Crystal, Space group, System, Functional, Remark, Result, expt.
Ta₂O₅, P-1, -, HSE06+D3, -, mass density 7.665 g/cm³; mean nearest-neighbor separation 1.915 Å; unit-cell edge length a 3.811 Å; b lattice parameter 5.309 Å; c-axis lattice parameter 5.720 Å; mean Ta-site bond distance (CN = 4) 1.942 Å, Ta2O5 (phase not stated): density = 7.93 g/cm³ (298 K)
KGdO₂, R-3m, -, GGA-PBEsol, -, mass density 5.807 g/cm³; mean nearest-neighbor separation 2.444 Å; unit-cell edge length a 3.497 Å; c-axis lattice parameter 18.50 Å; mean Gd-site bond distance (CN = 6) 2.330 Å, "density = 5.65 g/cm³ (α-NaFeO2 type, powder, directly measured, not X-ray density), a = 3.51, c = 18.62 Å (α-NaFeO2 type, X-ray powder diffraction)"
BaCa3Zn2N2As2, Pm, -, HSE, -, mass density 4.371 g/cm³; mean nearest-neighbor separation 2.246 Å; unit-cell edge length a 6.861 Å; b lattice parameter 3.942 Å; c-axis lattice parameter 8.340 Å; β (conventional cell) 107.5 °, -
SnHg₂ZnTe₄, R3m, -, r²SCAN, -, mass density 8.104 g/cm³; mean nearest-neighbor separation 2.972 Å; unit-cell edge length a 4.292 Å; c-axis lattice parameter 42.22 Å; mean Sn-site bond distance (CN = 6) 3.074 Å, -
Hg₄ZnSeTe₄, R3m, -, r²SCAN, -, mass density 7.343 g/cm³; mean nearest-neighbor separation 2.737 Å; unit-cell edge length a 4.532 Å; c-axis lattice parameter 55.56 Å; mean Hg-site bond distance (CN = 4) 2.796 Å, -
Au₃Ni₅, I-4m2, -, GGA-PBEsol, -, mass density 14.22 g/cm³; mean nearest-neighbor separation 2.571 Å; unit-cell edge length a 3.693 Å; c-axis lattice parameter 15.14 Å; mean Au-site bond distance (CN = 12) 2.653 Å, -
LaRhGa₄Si₂, P4/mmm, -, r²SCAN, -, mass density 6.546 g/cm³; mean nearest-neighbor separation 2.569 Å; unit-cell edge length a 4.342 Å; c-axis lattice parameter 7.763 Å; mean Ga-site bond distance (CN = 9) 2.797 Å, -
Na₃Zn, Fm-3m, -, GGA-PBEsol, -, mass density 2.055 g/cm³; mean nearest-neighbor separation 3.279 Å; unit-cell edge length a 7.573 Å; mean Na-site bond distance (CN = 8) 3.279 Å, -
BaGdFe₄O₇, I-4, -, GGA-PBEsol, -, mass density 5.932 g/cm³; mean nearest-neighbor separation 2.016 Å; unit-cell edge length a 6.218 Å; c-axis lattice parameter 9.121 Å; mean Gd-site bond distance (CN = 6) 2.271 Å, -
SrSO₃, P2₁/m, -, r²SCAN, -, mass density 3.939 g/cm³; mean nearest-neighbor separation 1.751 Å; unit-cell edge length a 4.432 Å; b lattice parameter 5.274 Å; c-axis lattice parameter 6.290 Å; β (conventional cell) 105.9 °, SrSO3 (orthorhombic): density = 3.9 g/cm³
AgSeO2F, P21/m, -, HSE, -, mass density 4.674 g/cm³; mean nearest-neighbor separation 1.847 Å; unit-cell edge length a 3.872 Å; b lattice parameter 5.704 Å; c-axis lattice parameter 7.692 Å; β (conventional cell) 95.97 °, -
AuTaNbSb3, I212121, -, r²SCAN, -, mass density 11.06 g/cm³; mean nearest-neighbor separation 2.852 Å; unit-cell edge length a 5.457 Å; b lattice parameter 5.458 Å; c-axis lattice parameter 16.86 Å; mean Au-site bond distance (CN = 8) 2.839 Å, -
TiCo₃CuAl, Amm2, -, r²SCAN, -, mass density 7.118 g/cm³; mean nearest-neighbor separation 2.477 Å; unit-cell edge length a 4.152 Å; b lattice parameter 4.145 Å; c-axis lattice parameter 8.546 Å; mean Co-site bond distance (CN = 14) 2.678 Å, -
Mg₆Co₄ZnCdSi₄, Cm, -, r²SCAN, -, mass density 4.593 g/cm³; mean nearest-neighbor separation 2.484 Å; unit-cell edge length a 18.93 Å; b lattice parameter 3.983 Å; c-axis lattice parameter 6.916 Å; β (conventional cell) 111.4 °, -
InGa₅Sb₃As₃, Pmm2, -, r²SCAN, -, mass density 5.463 g/cm³; mean nearest-neighbor separation 2.541 Å; unit-cell edge length a 4.221 Å; b lattice parameter 12.78 Å; c-axis lattice parameter 5.935 Å; mean Sb-site bond distance (CN = 4) 2.680 Å, -
TiCoCuIr, F-43m, -, r²SCAN, doubtful, mass density 11.40 g/cm³; mean nearest-neighbor separation 2.579 Å; unit-cell edge length a 5.955 Å; mean Ir-site bond distance (CN = 8) 2.579 Å, -
NbRu₅CoAl₅, I-4m2, -, r²SCAN, -, mass density 8.168 g/cm³; mean nearest-neighbor separation 2.575 Å; unit-cell edge length a 4.238 Å; c-axis lattice parameter 17.93 Å; mean Co-site bond distance (CN = 14) 2.732 Å, -
Ta₆NiAl, Pm-3, -, r²SCAN, -, mass density 14.48 g/cm³; mean nearest-neighbor separation 2.617 Å; unit-cell edge length a 5.121 Å; mean Ta-site bond distance (CN = 14) 2.976 Å, -
IrSi, Pm-3m, -, r²SCAN, -, mass density 13.75 g/cm³; mean nearest-neighbor separation 2.585 Å; unit-cell edge length a 2.985 Å; mean Ir-site bond distance (CN = 8) 2.585 Å, "IrSi (MnP type, Pnma): density = 13.067 g/cm³ (X-ray density)"
Cu3AsSe4, Amm2, -, r²SCAN, -, mass density 5.567 g/cm³; mean nearest-neighbor separation 2.388 Å, Cu3AsSe4 (I-42m): density = 5.61 g/cm³
PbHgSnS3, P3m1, -, GGA-PBEsol, -, mass density 7.444 g/cm³; mean nearest-neighbor separation 2.824 Å; unit-cell edge length a 4.063 Å; c-axis lattice parameter 9.716 Å; mean Hg-site bond distance (CN = 6) 2.780 Å, -
Ca4As2ClI, R-3m, R-3m order with 20% unlike pairs, r²SCAN, -, mass density 3.301 g/cm³; mean nearest-neighbor separation 2.959 Å; unit-cell edge length a 4.759 Å; c-axis lattice parameter 72.73 Å, -
HgCu₅, P-62m, -, r²SCAN, -, mass density 11.02 g/cm³; mean nearest-neighbor separation 2.575 Å; unit-cell edge length a 4.606 Å; c-axis lattice parameter 4.253 Å; mean Hg-site bond distance (CN = 12) 2.685 Å, -
MnCr₅, Cmmm, -, GGA-PBEsol, -, mass density 7.894 g/cm³; mean nearest-neighbor separation 2.423 Å; unit-cell edge length a 3.965 Å; b lattice parameter 11.92 Å; c-axis lattice parameter 2.804 Å; mean Mn-site bond distance (CN = 8) 2.432 Å, -
InNi₄, Immm, -, r²SCAN, -, mass density 9.382 g/cm³; mean nearest-neighbor separation 2.459 Å; unit-cell edge length a 2.837 Å; b lattice parameter 3.205 Å; c-axis lattice parameter 13.61 Å; mean In-site bond distance (CN = 12) 2.715 Å, -
Zr₄FeIr₃, I4/mmm, -, GGA-PBEsol, -, mass density 12.12 g/cm³; mean nearest-neighbor separation 2.782 Å; unit-cell edge length a 4.615 Å; c-axis lattice parameter 12.82 Å; mean Zr-site bond distance (CN = 14) 2.996 Å, -
CdSnSeTe, I-4m2, -, GGA-PBEsol, -, mass density 6.819 g/cm³; mean nearest-neighbor separation 2.896 Å; unit-cell edge length a 5.986 Å; c-axis lattice parameter 11.90 Å; mean Cd-site bond distance (CN = 6) 2.988 Å, -
TlHgF₃, Pm-3m, -, HSE, doubtful: two programs disagree under PBEsol, mass density 8.043 g/cm³; mean nearest-neighbor separation 2.474 Å; unit-cell edge length a 4.569 Å; mean Hg-site bond distance (CN = 6) 2.284 Å, -
InGa₃Al₃Sb₇, R3m, -, r²SCAN, -, mass density 4.973 g/cm³; mean nearest-neighbor separation 2.674 Å; unit-cell edge length a 4.392 Å; c-axis lattice parameter 75.40 Å; mean Sb-site bond distance (CN = 4) 2.691 Å, -
Hf₂VSi₂, P4/mbm, -, r²SCAN, -, mass density 9.432 g/cm³; mean nearest-neighbor separation 2.525 Å; unit-cell edge length a 6.592 Å; c-axis lattice parameter 3.760 Å; mean V-site bond distance (CN = 4) 2.592 Å, -
Nb₄Pt₃Rh, Pmmm, -, r²SCAN, -, mass density 13.74 g/cm³; mean nearest-neighbor separation 2.805 Å; unit-cell edge length a 3.977 Å; b lattice parameter 4.057 Å; c-axis lattice parameter 7.937 Å; mean Pt-site bond distance (CN = 12) 2.831 Å, -
Ni₂PdSn₂, P3m1, -, r²SCAN, -, mass density 9.391 g/cm³; mean nearest-neighbor separation 2.546 Å; unit-cell edge length a 4.228 Å; c-axis lattice parameter 5.268 Å; mean Pd-site bond distance (CN = 11) 2.782 Å, -